Calculated properties

compound; functional; remark; 0 K thermochemical threshold energy [eV]
the gas-phase dissociative electron attachment e⁻ + IrCp(C2H4) → Ir(C2H4)⁻ + Cp; CCSD(T)//ωB97X-D3(BJ); "not checked against measurements; a ground state's spin is unsure"; 3.08